DFT results

| crystal | space group | case | method | result |
|---|---|---|---|---|
| ordered Hf₀.₅Zr₀.₅Mn₂ | F4̄3m | two-up, two-down spin sequence | r²SCAN | net magnetic moment 0.00 μB/atom |
| WVS₃Se | P3m1 | under an applied pressure of 4 GPa | r²SCAN+D3(BJ) | volume 17.1 Å³/atom |
| Cu₄NbMg | F4̄3m | - | r²SCAN | formation energy 0.08 eV/atom |
| Ga₂NbV₂ | P4/mbm | uniaxially strained by -1.6% along [110] | v2-sregTM | density of states within about 0.2 eV of the Fermi level 0.498 states/eV per atom |